formula  symmetry  case  functional  remark  result
wurtzite GaN  -  Ga vacancy neighboring a Mn substitutional on Ga, total magnetic moment 3 μB for q = -2 and 4 μB for q = -3  HISS + one-dimensional multiphonon theory with HSE06 coupling  a lower electronic state was found; such values missed their lab check badly, and real capture can be far faster  direct multiphonon electron capture cross-section at 300 K, charge state -2 4.7e-22 cm²
monoclinic HfO$_{2}$  P2$_{1}$/c, monoclinic  Al substitutional on Hf, total magnetic moment 1 μB for q = 0 and 0 μB for q = -1  DD-r2SCAN + one-dimensional multiphonon theory with HSE06 coupling  the same atoms are lower as another defect; the host also self-traps holes; from an extrapolated curve; near or past the s-wave limit, so it only shows fast capture; such values missed their lab check badly, and real capture can be far faster  direct NMP hole capture cross section, 300 K, charge state -1 1.2e-12 cm²
beta-Si$_{3}$N$_{4}$  -  interstitial Ir atom, total magnetic moment 2 μB for q = +1 and 1 μB for q = 0  HSE06 + one-dimensional multiphonon theory  from an extrapolated curve; depends on where the coupling is taken; such values missed their lab check badly, and real capture can be far faster  direct NMP hole capture cross section, 300 K, charge state 0 2.1e-19 cm²; direct NMP hole capture cross section, 150 K, charge state 0 3.8e-20 cm²; direct NMP hole capture cross section, 450 K, charge state 0 9.5e-19 cm²; hole capture coefficient C$_{p}$ at 300 K by direct multiphonon capture, initial charge state 0 2.4e-12 cm³/s; apparent activation energy E$_{σ}$ for hole capture at charge 0, from the cross-section near 300 K 0.08 eV